Compound	Case	Method	Remark	Result
adsorbate-free Mo(110)	C atom (bonded to 3 H and C) of intact adsorbed BuNH2, adsorbate coverage of 0.89 per nm²	r2SCAN ΔSCF on r2SCAN+rVV10 geometries	its lab check passed, but had no case like this; the hole is probably overscreened in this small cell	binding energy Eb of the carbon 1s level with respect to the Fermi energy after calibration to one experimental line 284.96 eV
am-SiO₂ with a surface concentration of 4.1 Si-CH₃ moieties per nm²	C atom (in C11H20O2; bonded to 3 H and C; one of 6 alike) of reacted 2,2,6,6-tetramethyl-3,5-heptanedione (enol) (turned into C12H23O2 (with CH3 from the slab, on Si)), adsorbate coverage of 0.34 per nm²	PBEsol ΔSCF on r2SCAN+rVV10 geometries	its lab check passed, but had no case like this; one small patch, and a learned potential made the glass; other products may be lower	C 1s XPS binding energy referred to the vacuum level of the surface before adsorption and calibrated to a single measured peak 289.27 eV
clean TiN(100)	C atom (in C3H7Cl2Si; bonded to 2 H, C and Si) of reacted Si(nPr)Cl3 (split into C3H7Cl2Si (on Ti) and Cl (on Ti)), adsorbate coverage of 0.86 per nm²	r2SCAN ΔSCF on r2SCAN+rVV10 geometries	its lab check passed, but had no case like this; other products may be lower; the hole is probably overscreened in this small cell; a charge-transfer final state, so the main line may lie higher	binding energy Eb of the carbon 1s level with respect to the Fermi energy after calibration to one experimental line 284.57 eV
adsorbate-free Ru(0001)	C atom (in CH3; bonded to 3 H, and to 3 Ru of the surface) of reacted Pt(MeCp)Me3 (split into C2H6Pt (on Ru), C6H7 (on Ru) and CH3 (on Ru)), adsorbate coverage of 0.99 per nm²	PBEsol ΔSCF on r2SCAN+rVV10 geometries	its lab check passed, but had no case like this; other products may be lower	binding energy Eb of the carbon 1s level with respect to the Fermi energy after calibration to one experimental line 284.33 eV
bare RuAl(110)	C atom (bonded to H, O and 2 C) of intact adsorbed AlMe2(OiPr), coverage 1.00 per nm²	PBEsol ΔSCF on r2SCAN+rVV10 geometries	its lab check passed, but had no case like this; at best metastable, as a reacted form is lower	binding energy Eb of the carbon 1s level with respect to the Fermi energy after calibration to one experimental line 286.62 eV
clean β-Si₃N₄(0001) surface	C atom (bonded to 3 H and C) of intact adsorbed EtSH, adsorbate coverage of 0.67 per nm²	r2SCAN ΔSCF on r2SCAN+rVV10 geometries	its lab check passed, but had no case like this; the surface is metastable, as it has a lower form; at best metastable, as a reacted form is lower	C 1s XPS binding energy referred to the vacuum level of the surface before adsorption and calibrated to a single measured peak 290.94 eV
bare Ir(111)	C atom (bonded to O and S, and to Ir of the surface) of intact adsorbed COS, coverage 0.98 per nm²	r2SCAN ΔSCF on r2SCAN+rVV10 geometries	its lab check passed, but had no case like this; at best metastable, as a reacted form is lower	binding energy Eb of the carbon 1s level with respect to the Fermi energy after calibration to one experimental line 286.42 eV
hydroxylated m-HfO₂(1̄11) with terminal and bridging OH coverages of 2.3 and 2.3 nm⁻²	C atom (in C9H21O3Ti; bonded to H, O and 2 C; one of 3 alike) of the adsorbed product of the step O-H* + Ti(OiPr)4 → O-Ti(OiPr)3* + iPrOH, adsorbate coverage of 0.76 per nm²	HSE06 ΔSCF on r2SCAN+rVV10 geometries	its lab check passed, but had no case like this; the product may have lower forms	C 1s XPS binding energy referred to the vacuum level of the surface before adsorption and calibrated to a single measured peak 291.56 eV
clean NiAl(110)	C atom (bonded to 3 H and C; one of 4 alike) of intact adsorbed SiH3(NiPr2), adsorbate coverage of 1.08 per nm²	PBEsol ΔSCF on r2SCAN+rVV10 geometries	its lab check passed, but had no case like this; partly dissociated, with a bond stretched by over 18%; the hole is probably overscreened in this small cell	binding energy Eb of the carbon 1s level with respect to the Fermi energy after calibration to one experimental line 284.59 eV
bare NiSi(010), in the setting Pnma, whose b is the shortest axis	C atom (in CH3S; bonded to 3 H and S) of reacted MeSH (split into CH3S (on Si) and H (on Si)), coverage 0.89 per nm²	PBEsol ΔSCF on r2SCAN+rVV10 geometries	its lab check passed, but had no case like this; the thin slab distorts; the surface is metastable, as it has a lower form; other products may be lower	binding energy Eb of the carbon 1s level with respect to the Fermi energy after calibration to one experimental line 284.87 eV
bare amorphous InGaZnO₄ substrate	C atom (bonded to 2 H, C and Ga; one of 2 alike) of intact adsorbed GaEt3, adsorbate coverage of 0.86 per nm²	r2SCAN ΔSCF on r2SCAN+rVV10 geometries	its lab check passed, but had no case like this; one small patch, and a learned potential made the glass; partly dissociated, with a bond stretched by over 18%; at best metastable, as a reacted form is lower	C 1s XPS binding energy referred to the vacuum level of the surface before adsorption and calibrated to a single measured peak 289.59 eV
(2×1)-reconstructed Si(100) surface with each dimer atom capped by one H	C atom (in C5H13O2Si; bonded to 2 H, C and Si) of the adsorbed product of the step Si-H* + Si(nPr)(OMe)3 → Si-Si(nPr)(OMe)2* + MeOH, adsorbate coverage of 0.85 per nm²	HSE06 ΔSCF on r2SCAN+rVV10 geometries	its lab check passed, but had no case like this; the product may have lower forms	C 1s XPS binding energy referred to the vacuum level of the surface before adsorption and calibrated to a single measured peak 288.87 eV
gaseous tris(acetylacetonato)gallium (Ga(acac)3)	C atom (bonded to O and 2 C; one of 6 alike), molecule in isolation	r2SCAN ΔSCF on r2SCAN+rVV10 geometries	its lab check passed, but lacked some of these elements	EB(C 1s) (E_vac = 0, calibrated to one experimental line) 292.14 eV; C 1s core-level shift with respect to C bound to 4 H atoms in gaseous CH₄ 1.30 eV; initial-state contribution to the C 1s core-level shift relative to C bonded to 4 H in gas-phase CH₄ 2.78 eV; final-state component ΔE_final of the C 1s shift from C bonded to 4 H in CH₄ gas -1.48 eV
hydroxyl-terminated α-Al₂O₃(0001) at a bridging OH coverage of 15.3 nm⁻²	C atom (in C4H10Ga; bonded to 3 H and C; one of 2 alike) of the adsorbed product of the step O-H* + GaEt3 → O-GaEt2* + C2H6, adsorbate coverage of 0.73 per nm²	r2SCAN ΔSCF on r2SCAN+rVV10 geometries	its lab check passed, but had no case like this; the product may have lower forms	C 1s XPS binding energy referred to the vacuum level of the surface before adsorption and calibrated to a single measured peak 288.74 eV
bare m-ZrO₂(1̄11) surface	C atom (in C2H6N; bonded to 3 H and N; 1.3 Å above the adsorbate-free surface's top heavy atom) of the adsorbed product of the step SiMe3(NMe2) → SiMe3* + NMe2*, adsorbate coverage of 0.75 per nm²	PBEsol ΔSCF on r2SCAN+rVV10 geometries	its lab check passed, but had no case like this; the product may have lower forms	C 1s XPS binding energy referred to the vacuum level of the surface before adsorption and calibrated to a single measured peak 290.65 eV
hydroxylated wurtzite ZnO(0001) surface with 5.6 OH per nm² in bridge sites	C atom (in C6H6N; bonded to N and 2 C) of the adsorbed product of the step OH* + aniline → NHPh* + H2O, adsorbate coverage of 0.92 per nm²	PBEsol ΔSCF on r2SCAN+rVV10 geometries	the slab has an unscreened polarization field; the slab's own field lowers the top's lines by roughly 0.2 eV against the substrate's; the product may have lower forms	C 1s XPS binding energy referred to the vacuum level of the surface before adsorption and calibrated to a single measured peak 288.82 eV